Simulation summary

[DFT (r2SCAN)] lanthanum magnesium tin nitride (LaMg2SnN) [#123]: average net Bader charge per La atom = 1.45 e, average net Bader charge per Mg atom = 1.58 e, average net Bader charge per Sn atom = -2.33 e, average net Bader charge per N atom = -2.28 e
[r²SCAN+rVV10] C8H9BrO2 [#62]: average net Bader charge per C atom = 0.23 e, average net Bader charge per H atom = 0.07 e, average net Bader charge per O atom = -1.16 e, average net Bader charge per Br atom = -0.10 e
[DFT (r2SCAN)] BaRuZn2In [P4/mmm]: average net Bader charge per Ba atom = 1.28 e, average net Bader charge per Ru atom = -0.97 e, average net Bader charge per Zn atom = -0.11 e, average net Bader charge per In atom = -0.10 e
[DFT (r2SCAN)] titanium antimonide (TiSb) [#198]: average net Bader charge per Ti atom = 1.15 e, average net Bader charge per Sb atom = -1.15 e
[DFT (r2SCAN)] lanthanum iridium germanide (La2Ir5Ge3) [#72]: average net Bader charge per La atom = 1.65 e, average net Bader charge per Ir atom = -0.86 e, average net Bader charge per Ge atom = 0.33 e
[DFT (r2SCAN)] Zr2Ni2Cu [Immm]: average net Bader charge per Zr atom = 1.42 e, average net Bader charge per Ni atom = -1.14 e, average net Bader charge per Cu atom = -0.57 e
[DFT (r2SCAN)] Ac(CN2)Cl [#11]: average net Bader charge per Ac atom = 2.31 e, average net Bader charge per C atom = 1.75 e, average net Bader charge per N atom = -1.64 e, average net Bader charge per Cl atom = -0.79 e
[DFT (r2SCAN)] La2RuRhB2N2 [P-4m2]: average net Bader charge per La atom = 1.77 e, average net Bader charge per Ru atom = -0.35 e, average net Bader charge per Rh atom = -0.53 e, average net Bader charge per B atom = 0.68 e, average net Bader charge per N atom = -2.01 e
[r²SCAN+rVV10] BaTeO3 [#14]: average net Bader charge per Ba atom = 1.63 e, average net Bader charge per Te atom = 2.25 e, average net Bader charge per O atom = -1.29 e
[DFT (r2SCAN)] intermetallic La3Ga2Sn2 [#71]: average net Bader charge per La atom = 1.32 e, average net Bader charge per Ga atom = -0.73 e, average net Bader charge per Sn atom = -1.24 e
[DFT (r2SCAN)] Cs2ReClF5 [#107]: average net Bader charge per Cs atom = 0.93 e, average net Bader charge per Re atom = 2.39 e, average net Bader charge per Cl atom = -0.62 e, average net Bader charge per F atom = -0.72 e
[DFT (r2SCAN)] intermetallic La3Ag5 [#43]: average net Bader charge per La atom = 1.41 e, average net Bader charge per Ag atom = -0.85 e
[DFT (r2SCAN)] sodium protactinium neptunium nitride (Na4PaNp3N8) [#166]: average net Bader charge per Na atom = 0.84 e, average net Bader charge per Pa atom = 2.50 e, average net Bader charge per Np atom = 2.20 e, average net Bader charge per N atom = -1.56 e
[r²SCAN+rVV10] C6H6Cl2CuN4 [#2]: average net Bader charge per Cu atom = 1.04 e, average net Bader charge per C atom = 0.22 e, average net Bader charge per N atom = -0.44 e, average net Bader charge per H atom = 0.11 e, average net Bader charge per Cl atom = -0.62 e
[DFT (r2SCAN)] intermetallic ZrCoNi [#74]: average net Bader charge per Zr atom = 1.41 e, average net Bader charge per Co atom = -0.63 e, average net Bader charge per Ni atom = -0.78 e
[r²SCAN+U] barium titanium oxide (BaTi6O12) [#12]: average net Bader charge per Ba atom = 1.70 e, average net Bader charge per Ti atom = 2.28 e, average net Bader charge per O atom = -1.28 e
[DFT (r2SCAN)] ordered K2MgSn0.5Ge0.5 [#38]: average net Bader charge per K atom = 0.72 e, average net Bader charge per Mg atom = 1.08 e, average net Bader charge per Sn atom = -2.51 e, average net Bader charge per Ge atom = -2.55 e
[DFT (r2SCAN)] manganese silicide (Mn13Si2) [#2]: average net Bader charge per Mn atom = 0.12 e, average net Bader charge per Si atom = -0.76 e
[DFT (r2SCAN)] cubic spinel ZnAl2S4: average net Bader charge per Zn atom = 0.99 e, average net Bader charge per Al atom = 2.38 e, average net Bader charge per S atom = -1.44 e
[r²SCAN+rVV10] CsHfHTe2 [#11]: average net Bader charge per Cs atom = 0.78 e, average net Bader charge per Hf atom = 1.93 e, average net Bader charge per H atom = -0.59 e, average net Bader charge per Te atom = -1.06 e
[r²SCAN+rVV10] GeS [#11]: average net Bader charge per Ge atom = 0.82 e, average net Bader charge per S atom = -0.82 e
[r²SCAN+rVV10] magnesium cadmium antimonide (Mg2CdSb2) [#156]: average net Bader charge per Mg atom = 1.59 e, average net Bader charge per Cd atom = 0.20 e, average net Bader charge per Sb atom = -1.68 e
[r²SCAN+U] MnCrTi(PO4)3 [#161]: average net Bader charge per Mn atom = 1.63 e, average net Bader charge per Cr atom = 2.02 e, average net Bader charge per Ti atom = 2.49 e, average net Bader charge per P atom = 3.91 e, average net Bader charge per O atom = -1.49 e
[DFT (r2SCAN)] intermetallic Y3ZnSn2 [#62]: average net Bader charge per Y atom = 1.53 e, average net Bader charge per Zn atom = -0.90 e, average net Bader charge per Sn atom = -1.84 e